amorphous InGaZnO_x (In/Ga/Zn molar ratio 3/1/1), In atom (bonded to 7 O at 2.06 to 2.44 Å), pristine, quenched model 1 by HSE06 on r²SCAN geometries (remark: such values missed their lab check, which had only other elements; a learned potential made the glass) => ¹¹⁵In C_Q -360 MHz
amorphous indium-gallium oxide (1:1 In:Ga), In atom (bonded to 5 O; 2.66 Å from the defect) at interstitial H (charge +1; as a hydroxyl; nearest metals In at 2.6 Å, In at 2.7 Å, Ga at 2.8 Å, In at 2.8 Å and Ga at 2.9 Å) by DFT (r2SCAN) (remark: such values missed their lab check, which had only other elements; a learned potential made the glass) => ¹¹⁵In C_Q 264 MHz, EFG asymmetry parameter η 0.25
amorphous InGaZnO_x (In/Ga/Zn molar ratio 2/1/3), In atom (bonded to 6 O; 3.05 Å from the defect) at interstitial H (charge +1; as a hydroxyl; nearest metals Ga at 2.4 Å, In at 2.6 Å, In at 2.7 Å, In at 2.8 Å and In at 3.1 Å) by LAK on r²SCAN geometries (remark: such values missed their lab check, which had only other elements; a learned potential made the glass) => ¹¹⁵In C_Q 215 MHz
amorphous InGaZnO_x (In/Ga/Zn molar ratio 5/1/3), In atom (bonded to 6 O at 2.11 to 2.35 Å) (the 2nd highest in coupling of 3 such), pristine, quenched model 1 by HSE06 on r²SCAN geometries (remark: such values missed their lab check, which had only other elements; a learned potential made the glass) => ¹¹⁵In C_Q 136 MHz